Calculated properties

[DFT-r2SCAN] YLaSbO2 (100) (I4mm), film 3.9 angstroms in thickness: mean distance to the nearest neighbour = 2.400 Å, distance between the film's outermost nuclei = 3.603 Å, shortest distance between two atoms = 2.130 Å
[PET-OMat-S (machine-learned potential)] Sc2NiIn2Sn4 (Cmmm), (100) surface, 8.5 Å film: surface energy = 0.81 J/m²
[r²SCAN+SOC] TiNbZn4 (F-43m), neutral Nb vacancy, 24-atom cell: density of states within about 0.4 eV of the Fermi level = 0.743 states/eV per atom
[DFT-PBEsol] CaY2Au3 (P4/mmm), (110) surface, 10.1 Å film: density of states within about 0.2 eV of the Fermi level = 0.683 states/eV per atom